crystal	space group	system	method	remark	result
Li$_2$HgBr$_4$	P$\bar{4}$2m	Ga$_{\mathrm{Hg}}$, 1 of 4 replaced	mBEEF	doubtful	net spin moment of the cell 0.407 μB; largest spin moment on one atom 0.062 μB
ZnSnSiO$_5$	Amm2	V$_{\mathrm{Sn}}^{×}$, cell size N$_{atoms}$ = 48	DFT-PBEsol	doubtful	net spin moment of the cell 1.979 μB
ordered Sn$_{0.25}$Ge$_{0.75}$O$_2$	C2	Bi$_{\mathrm{Ge}}$ (site 2 of 2), 1 of 6 replaced	DFT-r2SCAN	-	net spin moment of the cell 1 μB; largest spin moment on one atom 0.293 μB
LaSbO4	C2/c	P substituting for O (4-fold site), 1 in 16	mTASK	-	net spin moment of the cell 0.998 μB; largest spin moment on one atom 0.377 μB
lithium yttrium tungstate	P2/c	Pb$_{\mathrm{Li}}$, 1 of 4 replaced	r2SCAN+rVV10	-	net spin moment of the cell 1 μB; largest spin moment on one atom 0.166 μB
ordered Hf$_{0.75}$Zr$_{0.25}$S$_{1.75}$Se$_{0.25}$	Pm	vanadium atom occupying a hafnium lattice site (site 2 of 3), 1 of 6 replaced	DFT (LDA)	-	net spin moment of the cell 1 μB; largest spin moment on one atom 1.133 μB
Li$_3$VOF$_5$	P1	v$_{\mathrm{Li}}^{×}$ (site 2 of 3), cell size N$_{atoms}$ = 30	DFT-r2SCAN	-	net spin moment of the cell 2 μB; largest spin moment on one atom 0.600 μB
La$_2$FeAlO$_6$	I4/m	Ru$_{\mathrm{Fe}}$, 1 of 4 replaced	DFT-PBEsol	not the ground state	net spin moment of the cell 8 μB; largest spin moment on one atom 3.755 μB
Sr2PdTeO6	C2/m	Na substituting for Sr, 1 in 6	r2SCAN-L	-	net spin moment of the cell 1 μB; largest spin moment on one atom 0.173 μB
Pb3TiO5	P21	Al substituting for Pb (site 2 of 3), 1 in 12	DFT-r2SCAN	-	net spin moment of the cell 1 μB
cadmium indate	I4$_1$/amd	Cu$_{\mathrm{Cd}}$, 1 of 4 replaced	r2SCAN+D3(BJ)	-	net spin moment of the cell 1 μB; largest spin moment on one atom 0.705 μB
BeAg2SnSe4	I-4	Bi substituting for Se, 1 in 16	r2SCAN+D3(BJ)-ATM	-	net spin moment of the cell 1 μB; largest spin moment on one atom 0.208 μB
CaCdPH	P6$_3$mc	V$_{\mathrm{H}}^{×}$, cell size N$_{atoms}$ = 32	DSH	-	net spin moment of the cell 1 μB; largest spin moment on one atom 0.119 μB
n = 2 Ruddlesden–Popper Sr$_3$Ti$_2$O$_7$	-	Br$_{\mathrm{O}}$ (site 2 of 3), 1 of 14 replaced	r2SCAN-L	doubtful	net spin moment of the cell 0.254 μB; largest spin moment on one atom 0.089 μB
CaAl2SiO6	Cc	Sn substituting for Al (6-fold site), 1 in 8	r2SCAN+rVV10	-	net spin moment of the cell 1 μB; largest spin moment on one atom 0.217 μB
orthorhombic copper cadmium germanium sulfide	-	Bi$_{\mathrm{Cd}}$, 1 of 4 replaced	DFT-PBEsol	doubtful: the moment doesn't fit the electron count, so bands are partly filled on this k-mesh	net spin moment of the cell 0.773 μB; largest spin moment on one atom 0.135 μB
titanium trisulfide	P2$_1$/m	Au$_{\mathrm{Ti}}$, 1 of 8 replaced	r2SCAN+rVV10	-	net spin moment of the cell 1 μB; largest spin moment on one atom 0.227 μB
In$_7$P$_6$As	R3m	Pb$_{\mathrm{In}}$ (site 2 of 7), 1 of 21 replaced	DFT-r2SCAN	doubtful	net spin moment of the cell 0.112 μB; largest spin moment on one atom 0.018 μB
stannite Cu2HgSiTe4	I-42m	Ta substituting for Hg, 1 in 5	optB88-vdW	doubtful: a missing or small moment may come from starting with too little spin, or none	net spin moment of the cell 0.499 μB; largest spin moment on one atom 0.407 μB
Bi$_2$Se$_3$O$_{10}$	C2/c	Te$_{\mathrm{Bi}}$, 1 of 4 replaced	DFT-PBEsol	-	net spin moment of the cell 1 μB; largest spin moment on one atom 0.197 μB
MgMoF$_6$	R$\bar{3}$	Ta$_{\mathrm{Mo}}$, 1 of 4 replaced	DFT-HSE06	-	net spin moment of the cell 7 μB; largest spin moment on one atom 2.043 μB
silicon diselenide	P2$_1$/c	Bi$_{\mathrm{Se}}$ (site 2 of 4), 1 of 16 replaced	r2SCAN+D4	-	net spin moment of the cell 1 μB; largest spin moment on one atom 0.323 μB
baddeleyite titanium dioxide	-	Fe$_{\mathrm{Ti}}$, 1 of 16 replaced	r2SCAN+rVV10	-	net spin moment of the cell 4 μB; largest spin moment on one atom 3.235 μB
ScGaMgO$_4$	R3m	Ag$_{\mathrm{Mg}}$, 1 of 4 replaced	DFT-r2SCAN	-	net spin moment of the cell 0.999 μB; largest spin moment on one atom 0.430 μB
ordered W$_{0.75}$Mo$_{0.25}$Se$_{0.75}$Te$_{1.25}$	P3m1	Nb$_{\mathrm{W}}$ (next to 6 Se), 1 of 9 replaced	rVV10	doubtful	net spin moment of the cell 0.248 μB; largest spin moment on one atom 0.059 μB
Mg$_2$CrAl$_3$S$_8$	R$\bar{3}$m	Mg$_{\mathrm{Al}}^{×}$, cell size N$_{atoms}$ = 28	DFT-PBEsol	-	net spin moment of the cell 5 μB; largest spin moment on one atom 2.433 μB
In4Al3PAs6	R3m	Hg substituting for In (site 1 of 4), 1 in 12	rMS-RPBEl	doubtful	net spin moment of the cell 0.349 μB; largest spin moment on one atom 0.040 μB
BaCaPb	Pnma	Bi$_{\mathrm{Pb}}$, 1 of 8 replaced	DFT-PBEsol	doubtful	net spin moment of the cell 0.220 μB; largest spin moment on one atom 0.003 μB
ScBi$_2$InO$_6$	R3	Pb$_{\mathrm{Bi}}$ (site 2 of 2), 1 of 8 replaced	mTASK	-	net spin moment of the cell 1 μB; largest spin moment on one atom 0.211 μB
chromium diarsenide	Pnn2	V$_{\mathrm{Cr}}^{×}$, cell size N$_{atoms}$ = 36	DFT (LDA)	doubtful: the moment doesn't fit the electron count, so bands are partly filled on this k-mesh	net spin moment of the cell 2.643 μB; largest spin moment on one atom 2.762 μB
Al7P3As3Sb	Imm2	neutral As vacancy (site 3 of 3), 28-atom cell	DFT (LDA)	doubtful	net spin moment of the cell 0.000 μB; largest spin moment on one atom 0.000 μB
ordered Mg$_{0.5}$Zn$_{0.5}$S$_{0.5}$Se$_{0.5}$	Pm	Cl$_{\mathrm{Se}}$ (site 4 of 4), 1 of 8 replaced	AM05	doubtful: the run may have ended in a false, metastable or unconverged electronic or spin state	net spin moment of the cell 0.000 μB; largest spin moment on one atom 0.000 μB